* PbHg₂Cu₄GeS₆Se₂ (space group Cm): DFT (r2SCAN) formation enthalpy -0.31 eV per atom
* AgAu₂Nb (space group P4/mmm): PET-OMat-S (machine-learned potential) (remark: without LO-TO splitting) highest Γ-point phonon frequency 194 cm-1
* BiGaNi₅ (space group P4/mmm), neutral Bi antisite on the Ni site (BiNi) (12-fold site), 28-atom cell, chemical potentials of the pure elements: DFT (r2SCAN) formation energy E_f 3.55 eV
* MoGeO₄(1 1 0) surface (space group I4₁md), slab thickness = 6.8 Å: DFT (r2SCAN) VBM depth below vacuum 5.80 eV
* Ga₄Nb₂Ti (space group I4/mmm): DFT (r2SCAN) DOS near E_F (about ±0.4 eV) 0.381 states/eV per atom
* Ti4Ir7Ge6 (space group Im-3m), neutral Ge-on-Ti antisite, 34-atom cell, from the pure elements: DFT (r2SCAN) formation energy E_f 3.23 eV
* In2Si2O7 (space group C2/m), Rh substituting for In, 1 in 8: hybrid DFT (HSE06) substitutional energy 2.78 eV
* Ni₄TaP₂(0 0 1) surface (space group P4₂/mnm), slab thickness = 5.2 Å: DFT (r2SCAN) surface energy σ 2.14 J/m^2
* Cs₂I₃Br (space group Cm): WC conduction-band effective mass 0.85 m_0
* PdCsO₆I (space group P312): hybrid DFT (HSE06) computed lowest direct band-gap energy E_dir 3.378 eV
* Al₃Pt₄La (space group C2/m): DFT-PBEsol atomic volume 17.4 Å3/atom
* PtHf₂S₄Se₂ (space group P3m1), Se-site As (AsSe) (next to 3 Hf), 7.14% As substitution: r2SCAN+D3(BJ) computed largest E_g near the Fermi energy 0.310 eV, computed ε(lowest unoccupied) − ε(highest occupied) 0.000 eV
* TiHf₂Pb₃O₉ (space group P3m1): hybrid DFT (HSE06) computed largest E_g near the Fermi energy 3.986 eV, computed ε(lowest unoccupied) − ε(highest occupied) 3.986 eV
* RbTl2F7 (space group Cmmm), (100) surface, 13.8 Å film: N12 VBM depth below vacuum 8.70 eV
* Ta6NbMo (space group Cmmm), Cr substituting for Mo, 1 in 4: DFT (r2SCAN) DOS near E_F (about ±0.4 eV) 1.210 states/eV per atom
* Pd₃Ti(1 0 0) surface (space group I4/mmm), slab thickness = 5.8 Å: r2SCAN+rVV10 E_vac − E_F 4.56 eV